Crystal, System, Functional, Remark, Result
Mo(110) with adsorbed HfI4 and no other surface species or termination layer, molecularly adsorbed at 0.89 per nm², r²SCAN+rVV10, "partly dissociated, with a bond stretched by over 18%", deformation energy of the surface 0.30 eV; deformation energy of the adsorbate 3.90 eV; interaction energy of the deformed adsorbate and surface -9.87 eV; nonlocal dispersion term of the adsorption energy -1.21 eV; zero-point energy change on adsorption 0.01 eV; highest harmonic wavenumber of the adsorbate 221 cm-1
melt-quenched amorphous InGaZnO4 (quench rate 270 K/ps), "O atom (bonded to 1 In and 2 Ga at 1.87 to 2.27 Å), no defects, quench #2", r²SCAN, such values missed their lab check; a learned potential made the glass, quadrupole coupling C_Q of ¹⁷O 3.59 MHz; field-gradient asymmetry η 0.54